First-principles data

Calculations on CoIrPt2Cu2 (space group C2/m) (SL with (m, n) = (1, 1)) with PBEsol yield a volume of 13.2 Å³ per atom.
With PBEsol, we obtain for Zr6SnPb (space group P-3m1) (SL with (m, n) = (2, 2)) a volume of 21.8 Å³ per atom.
Calculations on AlGaN2 (space group R3m) (1 + 1 superlattice) with PBEsol yield a volume of 10.9 Å³ per atom.
Calculations on CaCoSi (space group P4/nmm) with PBEsol yield a volume of 18.1 Å³ per atom.
With SevenNet-0 (machine-learned potential), we obtain for WCr5 (space group Cmmm) a volume of 12.4 Å³ per atom.
Calculations on MoPdCoNiGe2 (space group P4mm) (2 + 2 superlattice) with PET-OMat-S (machine-learned potential) yield a volume of 13.9 Å³ per atom.
Calculations on Pt2SnGeO2 (space group Pc) (SL with (m, n) = (2, 2)) with MACE-MPA-0 (machine-learned potential) yield a volume of 15.7 Å³ per atom.
With PBEsol, we obtain for Au3PdIn (space group P3m1) a volume of 19.2 Å³ per atom.
With PBEsol, we obtain for CoNiSi2 (space group Pmn21) (SL with (m, n) = (2, 2)) a volume of 11.6 Å³ per atom.
Calculations on HfTiIr2 (space group P4/mmm) (1 + 1 superlattice) with r2SCAN yield a volume of 16.1 Å³ per atom.
Calculations on Ta4CoNi (space group Cmme) (SL with (m, n) = (1, 1)) with PET-OMat-S (machine-learned potential) yield a volume of 15.6 Å³ per atom.
Calculations on Sr2CaMgPb2 (space group Pmc21) (SL with (m, n) = (1, 1)) with PBEsol yield a volume of 32.2 Å³ per atom.
Calculations on ZnCdSe2 (space group P3m1) (3 + 3 superlattice) with PET-MAD-S 1.6 (machine-learned potential) yield a volume of 25.7 Å³ per atom.
With HSE06, we obtain for CsKNbVN4 (space group F-43m) (SL with (m, n) = (1, 1)) a volume of 19.4 Å³ per atom.
With rSCAN, we obtain for HgCdSe2 (space group I-42d) a volume of 29.3 Å³ per atom.
Calculations on TiVN2 (space group R-3m) (SL with (m, n) = (1, 1)) with PBEsol yield a volume of 8.9 Å³ per atom.